Computed values

Calculations on NiF3 [C2/m] with HSE06 yield a calculated band gap of 3.05 eV.

With r²SCAN, we obtain for tetragonal IrRhZrY [P4mm] a calculated band gap of 0.00 eV.

With HSE06, we obtain for tetragonal ZnPb$_{2}$Si$_{2}$O$_{7}$ [P-42$_{1}$m] a calculated band gap of 4.17 eV.

With HSE06, we obtain for Y2SnSe [R-3m] a calculated band gap of 0.00 eV.

With HSE06, we obtain for monoclinic BiAcK$_{2}$Te$_{4}$ [P2/m] a calculated band gap of 2.04 eV.

Calculations on monoclinic MoLaO$_{4}$ [C2/c] with GW (G₀W₀@HSE06) yield a calculated band gap of 1.88 eV.

Calculations on monoclinic Nb$_{2}$TaSe$_{4}$S$_{2}$ [Cm] with HSE06 yield a calculated band gap of 0.29 eV.

Calculations on triclinic C$_{24}$H$_{18}$Cl$_{2}$N$_{4}$O$_{2}$ [P-1] with HSE06 yield a calculated band gap of 1.97 eV.

Calculations on orthorhombic PtNi$_{2}$Rb$_{2}$Se$_{4}$ [Fmmm] with HSE06 yield a calculated band gap of 1.75 eV.

With HSE06, we obtain for monoclinic strontium orthoborate [C2/m] a calculated band gap of 5.14 eV.

Calculations on monoclinic MgCeNa$_{2}$Se$_{4}$ [P2/m] with HSE06 yield a calculated band gap of 1.85 eV.

With r²SCAN, we obtain for Ca2AlTiSi2O9F [P-1] a calculated band gap of 3.64 eV.